Computed values

Crystal; Space group; Case; Theory; Remark; Result
Ag2InScO4 (silver indium scandium oxide); P-3m1; -; PBEsol; -; "unit-cell parameter a 3.230 Å; cell parameter along the c axis 12.43 Å; mass density 6.495 g/cc; mean nearest-neighbour distance 2.078 Å; d_min(Ag–first shell) 2.053 Å; first-shell Ag bond distance (max.) 2.068 Å"
ZrSiC2; P3m1; -; r²SCAN; without LO-TO splitting; highest-frequency Γ mode without LO–TO splitting 840 cm⁻¹
IrCoCu2Al4; Cmm2; +0.75% uniaxial strain along [010]; PBE; -; "unit-cell parameter a 5.061 Å; b 8.095 Å; cell parameter along the c axis 5.146 Å; mass density 7.659 g/cc; mean nearest-neighbour distance 2.534 Å; d_min(Co–first shell) 2.538 Å"
TiMoC (titanium molybdenum carbide); P3m1; +0.5% uniaxial strain along [0001]; TPSS; -; "DOS near EF (about ±0.2 eV) 0.547 states/eV per atom; mean carrier speed at the Fermi energy 2.019 10⁵ m/s"
SnSe2 (tin selenide); -; two-dimensional crystal, +3% biaxial strain in its plane; MACE-MPA-0 (machine-learned potential); -; "strain energy per atom 15.92 meV/atom; avg. in-plane σ2D (tension > 0) 1.819 N/m"
LuYTi2O6 (lutetium yttrium titanium oxide); P4/mmm; on the lattice of LuYAl2O6; PBEsol; -; DOS near EF (about ±0.2 eV) 0.308 states/eV per atom
PdAu2In3; R3m; -; PET-MAD-S 1.6 (machine-learned potential); -; mean atomic volume 22.2 A^3/atom
GeHf5N8; I-4; +2% biaxial strain in the (001) plane, other dimensions held; PBEsol; -; theoretical Eg (direct) 1.787 eV
α-PbO2-type MgH2; -; +2% biaxial strain in the (001) plane, other dimensions held; TPSS; -; hole effective mass (harmonic mean over directions) 1.076 m_e
Ga2AlAs3; P3m1; +3% biaxial strain in the (0001) plane; PBE0; -; theoretical Eg (direct) 1.505 eV
Sr2LaRuO6 (strontium lanthanum ruthenium oxide); R-3; -; PBE0@PBE; -; max. atomic spin moment ms 2.021 Bohr magnetons
Sr2AlBiO6 (strontium aluminum bismuth oxide); Fm-3m; at 6 GPa; PBEsol; -; theoretical Eg (direct) 0.609 eV
MgZnS2 (magnesium zinc sulfide); P4/mmm; -; HSE06; -; theoretical electronic band gap 0.78 eV
6R-TaSe2; R3m; started as R3m (form 2); rev-vdW-DF2; -; DOS near EF (about ±0.2 eV) 0.596 states/eV per atom
InGa3AlP5; R3m; +2.25% biaxial strain in the (0001) plane; PBEsol; -; mean atomic volume 21.9 A^3/atom
GeSb2Se4; I-4m2; -; r²SCAN; -; mean atomic volume 26.1 A^3/atom
LaYGa2O6 (lanthanum yttrium gallium oxide); P4/mmm; -; MACE-MPA-0 (machine-learned potential); -; "Voigt–Reuss–Hill shear modulus 93.66 GPa; isotropic Young's modulus in the Voigt–Reuss–Hill (VRH) scheme 240.8 GPa; elastic stiffness coefficient c11 305.9 GPa; elastic stiffness coefficient c12 128.4 GPa; elastic stiffness coefficient c13 124.5 GPa; elastic stiffness coefficient c33 317.8 GPa"
Co3Ti3Ge2Si; P-62m; -1.5% biaxial strain in the (0001) plane; PBEsol; -; net magnetization 0.00 μB/atom
epsilon-Ag2V4O11; C2/m; -; r²SCAN; -; net magnetization 0.00 μB/atom
Na2Ti2Sb2O; I4/mmm; +3.6% biaxial strain in the (110) plane, other dimensions held; MACE-MPA-0 (machine-learned potential); -; "strain energy per atom 19.30 meV/atom; direction-averaged in-plane stress σip (positive for tension) 3.667 GPa"
LuPtSn intermetallic; P-62m; +2% biaxial strain in the (0001) plane; r²SCAN; -; mean atomic volume 21.0 A^3/atom
In2GaYN4; Pm; +2% uniaxial strain along [001]; r²SCAN; -; "strain energy per atom 2.672 meV/atom; uniaxial stress σ (positive in tension) 2.981 GPa"
MgSnO2; Pm; -; r²SCAN; -; theoretical electronic band gap 0.89 eV
Pb2RuSnO6 (lead ruthenium tin oxide); P4/mmm; at 15 GPa; PBEsol; -; net magnetization 0.03 μB/atom